CuAlMo2O8 [P2]
functional: DFT-PBEsol
average volume per atom: 10.2 Å³/atom

Ti2Ag [I4/mmm], pressure: 1.5 GPa
functional: EAM (force field)
average volume per atom: 17.6 Å³/atom